Formula	Symmetry	Functional	Formation energy [eV per atom]
Li3PtIn3O8	R-3m	r2SCAN meta-GGA	-1.7
hexagonal BPt<sub>2</sub>Tm	No. 180	r2SCAN meta-GGA	-1.1
orthorhombic IrRhTi<sub>6</sub>	No. 65	r2SCAN meta-GGA	-0.5
SrCo2(HAsO4)(AsO4)(OH)·H2O	P21/c	r2SCAN+U	-1.6